Computed values

| Formula | Symmetry | System | Theory | Result |
|---|---|---|---|---|
| ordered ZnSi0.5Ge0.5PSb | P1, triclinic | 1:1 superlattice | DFT-HSE06 | formation energy -0.15 eV per atom |
| ScZr3P2 | I4mm | - | PET-OMAD-S (machine-learned potential) | bulk modulus 125 GPa |
| ordered Mg0.25Cd0.25Hg0.5Se | Pmm2, orthorhombic | - | vdW-DF-C09 | theoretical band gap 0.21 eV |
| ordered HfTa0.5Nb0.5Si | Pma2, orthorhombic | 2:2 superlattice | DFT-r2SCAN | density of states within about 0.4 eV of the Fermi level 0.498 states/eV per atom |